DFT results

When Cu₃Au(100) (Pm3̄m) on top of Mg₂NF(001) (I4₁/amd) is calculated with r2SCAN+rVV10 with HSE06 band edges (remark: this method failed a lab check: a barrier's change between two metals on one substrate), the Schottky barrier Φ_n is 1.52 eV and the Schottky barrier Φ_p is 2.16 eV.
When GaAs(110) (F4̄3m) covered by Ba₃As₂O₈(011̄2) (R3̄m) is calculated with r2SCAN+rVV10 with HSE06 band edges, the VBO (Ba₃As₂O₈ − GaAs) is -3.87 eV and the CBO (Ba₃As₂O₈ − GaAs) is 1.10 eV.
When In0.5625Ga0.4375P/In0.5Ga0.5As on AlAs0.6875Sb0.3125(110) is calculated with HSE06 + SOC, the CBO (In₀.₅Ga₀.₅As − In₀.₅₆₂₅Ga₀.₄₃₇₅P) is -0.277 eV, the VBO (In₀.₅₆₂₅Ga₀.₄₃₇₅P − In₀.₅Ga₀.₅As) is -0.420 eV, the calculated E_g(In₀.₅₆₂₅Ga₀.₄₃₇₅P) is 1.42 eV and the calculated E_g(In₀.₅Ga₀.₅As) is 0.722 eV.
When PrMg(110) (Pm3̄m) on a PtSi(101) (Pnma) substrate is calculated with r2SCAN+rVV10, the ideal work of separation is 3.05 J m-2, the minimum interfacial distance is 2.64 Å and the V_CPD is -1.67 eV.
When Fm-3m LaSe(100) on P-3m1 SrMg2N2(10-11), fit 2 is calculated with r2SCAN+rVV10, the minimum interfacial distance is 2.37 Å and the interface dipole is 0.632 eV.
When Pa-3 MgSe2(100) on Fm-3m MgO(100) is calculated with r2SCAN+rVV10 with HSE06 band edges, the VBO (MgSe₂ − MgO) is 0.455 eV and the CBO (MgSe₂ − MgO) is -3.57 eV.
We ran DFT-HSE06 on GaSiO3 (I41/a) and found that its calculated band gap is 4.39 eV.
When Pm-3n Mo3Si(110) on Pnma Ca3SiO(100) is calculated with r2SCAN+rVV10, the minimum interfacial distance is 2.61 Å and the interface dipole is 2.13 eV.